At the r2SCAN+D3(BJ) level, dimorphite (As4S3) in Pnma ((001) in-plane biaxial strain of -0.5%) shows a theoretical band gap of 2.14 eV.

According to PBEsol, MgCu5S3Te3 in P3m1 has a DOS near EF (about ±0.4 eV) of 0.651 states/eV per atom.

At the PBEsol level, Bi9Se4S2 in P-1 shows a formation energy from the elements of -0.19 eV per atom.

At the LDA level, HfNbPtS6 in P3m1 shows a DOS near EF (about ±0.2 eV) of 0.283 states/eV per atom.

At the MS-B86bl level, CeRu2CP in Cmcm ((001) in-plane biaxial strain of +2.25%) (remark: doubtful: the average over energy may be far from the value at the Fermi level itself, and can even change the other way) shows a DOS near EF (about ±0.2 eV) of 1.091 states/eV per atom.

At the r2SCAN level, KAsTi2O6 in Amm2 (6 GPa) (remark: doubtful) shows a conduction-band effective mass of 1.02 m₀.

According to PET-MAD-S 1.6 (machine-learned potential), In3Ga3PSb5 in Pmm2 (-3.6% biaxial strain in the (001) plane) has an energy difference ΔE with respect to the unstrained lattice of 19.45 meV per atom and an average in-plane stress (tensile positive) of -3.786 GPa.

At the r2SCAN level, W3Si2 in P4/mbm ((001) in-plane biaxial strain of +2%) shows a DOS near EF (about ±0.2 eV) of 0.484 states/eV per atom, an energy difference ΔE with respect to the unstrained lattice of 12.13 meV per atom and an average in-plane stress (tensile positive) of 6.366 GPa.